An O vacancy (charge +1; the missing O was bonded to 2 In and 1 Ga; nearest metals Ga at 1.3 Å, In at 1.9 Å, In at 2.7 Å, Ga at 3.3 Å and Zn at 3.6 Å) in a-InGaZnO4 (low density, 5.53 g/cc) was studied in HSE (remark: not checked against measurements; a learned potential made the glass), where its Eq − ½(E_(q−1) + E_(q+1)) (> 0: charge state q never stable) equals 0.96 eV.